Q: What does HSE give for CuAl3Sb2Te2 in P-4m2, tetragonal?
A: The volume is 28.5 Å³ per atom.

Q: What does HSE give for hafnium tin titanium oxide (Hf2SnTiO8) in Cmm2, orthorhombic?
A: The theoretical band gap is 4.04 eV.

Task: estimate the HSE12s result for Li2AgBiBr6 in R3 (+2% biaxial strain in the (0001) plane).
Answer: theoretical band gap 3.66 eV

Task: estimate the MACE-MPA-0+D3(BJ) (machine-learned potential) result for RbNbS2 in P-6m2 (remark: without LO-TO splitting).
Answer: highest zone-center phonon frequency 390 cm⁻¹

Q: What does GGA-PBEsol give for Pb2SiGe3 in Cm, monoclinic?
A: The density of states within about 0.2 eV of the Fermi level is 0.115 states/eV per atom, the shear modulus (Hill average) is 27.07 GPa, the Young's modulus (Hill average) is 68.84 GPa, the Poisson's ratio (Hill average) is 0.272, the longitudinal speed of sound in a polycrystal is 3.611 km/s and the transverse speed of sound in a polycrystal is 2.022 km/s.

Q: What does r²SCAN give for Na2HgSnSe4 in I-4?
A: The mean electron effective mass is 0.24 electron masses.

Task: estimate the GGA-PBEsol result for yttrium scandium indium nitride (YScInN3) in P3m1, trigonal (-2% (0001) biaxial strain).
Answer: theoretical band gap 0.91 eV

Task: estimate the r²SCAN result for In2AlP2As in P3m1, trigonal (+1% (0001) biaxial strain).
Answer: strain normal to the (0001) plane -0.533 %